r²SCAN on HSE06 geometries predicts that the Li(Mg) defect in B1 magnesium monoxide (charge +1, spin 1, about Cs symmetry, nucleus: Mg with 6 O at 2.01 to 2.23 Å, 2.23 Å from the atom with the most spin, mean of 2 alike) (remark: HSE06, which gave the structure, may spread the hole too far) has a quadrupole coupling eQVzz/h of ²⁵Mg of 2.92 MHz and a net spin on the atom (in its Voronoi cell) of 0.002 electrons.
r²SCAN on HSE06 geometries predicts that Mg on Hf's site in HfO2 (space group Pca21) (charge -1, spin 1/2, about C1 symmetry, nucleus: Mg with 6 O at 2.10 to 2.22 Å, part of the defect, 2.11 Å from the atom with the most spin) (remark: this charge is never the stable one; the electron may be partly the host's own) has a quadrupole coupling eQVzz/h of ²⁵Mg of 5.13 MHz and a net spin on the atom (in its Voronoi cell) of -0.005 electrons.
PBEsol on HSE06 geometries gives the Mg(Al)–Mg(Al) center in θ-aluminum(III) oxide (charge 0, spin 1, on the Al site with 6 O at a mean 1.93 Å and the Al site with 6 O at a mean 1.93 Å, about Ci symmetry, nucleus: Mg with 6 O at 1.96 to 2.13 Å, part of the defect, 2.13 Å from the atom with the most spin, mean of 2 alike) (remark: the sign means little, as η is near 1) a quadrupole coupling eQVzz/h of ²⁵Mg of 6.49 MHz.
PBEsol on HSE06 geometries gives Mg on Ga's site next to Mg on Ga's site in β-Ga2O3 (space group C2/m) (charge 0, spin 1, on the Ga site with 4 O at a mean 1.84 Å and the Ga site with 6 O at a mean 2.00 Å, about C1 symmetry, nucleus: Mg with 4 O at 1.87 to 1.99 Å, part of the defect, 1.97 Å from the atom with the most spin) a quadrupole coupling eQVzz/h of ²⁵Mg of -14.7 MHz and a net spin on the atom (in its Voronoi cell) of -0.005 electrons.
PBEsol on HSE06 geometries predicts that the Mg(Si)–C(Si) center in 4H-carborundum (space group P63mc, no. 186) (4H polytype, charge -1, spin 1/2, on the quasi-cubic site of Si and the quasi-cubic site of Si, about C1 symmetry, nucleus: Mg with 4 C at 2.07 to 2.26 Å, part of the defect, 2.26 Å from the atom with the most spin) has a quadrupole coupling eQVzz/h of ²⁵Mg of 15.2 MHz and a net spin on the atom (in its Voronoi cell) of 0.052 electrons.
PBEsol on HSE06 geometries gives the Mg(C)–Be(C) center in cubic diamond (carbon) (charge 0, spin 1, about C3v symmetry, nucleus: Mg with 1 Be at 1.90 Å and 6 C at 2.00 to 2.18 Å, part of the defect, 2.0 Å from the atom with the most spin) a quadrupole coupling eQVzz/h of ²⁵Mg of -14.4 MHz and a net spin on the atom (in its Voronoi cell) of 0.095 electrons.